DFT results

According to HSE06-D3//r²SCAN+rVV10, SiH2I2 on Si(100)(2×1) with a single NH2 and a single H on each dimer, the NH2 groups aligned on one side of the row (coverage 0.85 per nm², reacted: split into SiH2I (on N) and I (unbound), 1 I-Si bond opened) (remark: not checked against measurements; other products may be lower) has a reactive adsorption energy from the gas (negative if exothermic) of -0.99 eV.